[RPBE on r2SCAN+rVV10 geometries] K single atom + 2 V_Se2 (adjacent columns) in free-standing 1H-WSe2 monolayer (remark: not checked against measurements): barrier to pass through the sheet from where it lands = 2.82 eV